Calculated properties

Task: estimate the HSE06 result for Mg4As2S (space group Fd-3m).
Answer: calculated Eg^dir 0.89 eV

Q: What does HSE06 give for Rb2AgNbSe4 (space group Fddd)?
A: The calculated Eg^dir is 2.65 eV.